DFT results

We ran LDA on a sheet of vanadium disulfide (remark: without LO-TO splitting) and found that its highest zone-center phonon is 461 cm⁻¹.
When strontium aluminum niobate in No. 123 is calculated with SevenNet-0 (machine-learned potential) (remark: without LO-TO splitting), the highest zone-center phonon is 726 cm⁻¹.
We ran MACE-MPA-0 (machine-learned potential) on PbBa<sub>2</sub>GeO<sub>6</sub> in No. 123 (remark: without LO-TO splitting) and found that its highest zone-center phonon is 633 cm⁻¹.
When Al<sub>2</sub>GaP<sub>3</sub> in No. 156 is calculated with PBE (remark: without LO-TO splitting), the highest zone-center phonon is 433 cm⁻¹.